DFT results

K₃In₂GaO₆ (C2/m) was studied in DFT-PBEsol, where its ΔHf equals -1.7 eV per atom.
ordered Ga₀.₅Al₀.₅As₀.₅P₀.₂₅Sb₀.₂₅ (P2) was studied in DFT-HSE06, where its ΔHf equals -0.5 eV per atom.
CaAuHg₃ (I4mm) was studied in DFT-r2SCAN, where its volume equals 25 Å³ per atom.
Within DFT-HSE06, Mg2Hg5S7 (R3m) is found to have a minimum optical phonon frequency ω_min at the Γ point (imaginary modes negative) of 17.73 cm⁻¹.